formula & symmetry & theory & result \\
\hline
HfSe(112) surface & I4₁md, no. 109 & r²SCAN+rVV10 & specific surface energy 1.7 J/m2 \\
CHf₂Sb₂ & P-3m1, no. 164 & r2SCAN & mean atomic volume 21 Å³/atom \\
BiNbO4 & C2/c & r2SCAN & total magnetic moment per atom 0.0 μ_B/atom \\
GeAs & R3m & r2SCAN & mean atomic volume 23 Å³/atom \\
Si₃TeZr₂ & Cmcm, no. 63 & r²SCAN+rVV10 & E_f -0.8 eV atom⁻¹ \\
V₂O₅·3H₂O(001) surface & P1, no. 1 & r²SCAN+rVV10 & IE (semilocal DFT) 9.62 eV; semilocal EA 7.88 eV \\
BaHg & Pm-3m, no. 221 & r2SCAN & incompressibility 27 GPa \\
AlLi₂Pd(201) surface & P4₂/mmc, no. 131 & r2SCAN & specific surface energy 1.1 J/m2 \\